Sr6SnSiNF (F-43m)
functional: SevenNet-0+D3(BJ) (machine-learned potential)
heat of formation: -1.13 eV/atom

LuInAl2O6 (P-3m1)
functional: SevenNet-l3i5 (machine-learned potential)
heat of formation: -2.80 eV/atom